{"formula": "AuIn2Sn2Sb", "sg": "R3m", "xc": "PET-MAD-S 1.6 (machine-learned potential)", "formation energy [eV per atom]": -0.02}
{"formula": "Ti4NbN5", "sg": "R-3m", "xc": "DFT-PBE", "remark": "doubtful: it includes the strain energy of another functional's geometry", "formation energy [eV per atom]": -1.64}
{"formula": "PbHfGeSiO8", "sg": "No. 2", "xc": "LAK", "remark": "doubtful: it includes the strain energy of another functional's geometry", "formation energy [eV per atom]": -2.27}
{"formula": "InB4Sb5", "sg": "No. 160", "xc": "DFT (LDA)", "formation energy [eV per atom]": 0.39}
{"formula": "Fe6DyGe6", "sg": "No. 63", "xc": "DFT-PBE", "formation energy [eV per atom]": -0.28}
{"formula": "Re7W3", "sg": "No. 156", "xc": "MACE-MPA-0 (machine-learned potential)", "formation energy [eV per atom]": 0.15}
{"formula": "TiHfSr2O6", "sg": "No. 83", "xc": "DFT-r2SCAN", "remark": "doubtful: it includes the strain energy of another functional's geometry", "formation energy [eV per atom]": -3.60}
{"formula": "NbTa2K3S9", "sg": "No. 123", "xc": "r²SCAN+D3(BJ)-ATM", "formation energy [eV per atom]": -1.25}
{"formula": "Sn3GeSi2N8", "sg": "Pm", "xc": "SevenNet-0 (machine-learned potential)", "formation energy [eV per atom]": -0.20}
{"formula": "FeTiLa2O6", "sg": "No. 123", "xc": "DFT-PBEsol", "formation energy [eV per atom]": -2.95}
{"formula": "Sn2ZnO3", "sg": "No. 129", "xc": "rev-vdW-DF2", "formation energy [eV per atom]": -1.35}
{"formula": "Al3Ga2ScN6", "sg": "No. 156", "xc": "MACE-MPA-0 (machine-learned potential)", "formation energy [eV per atom]": -1.15}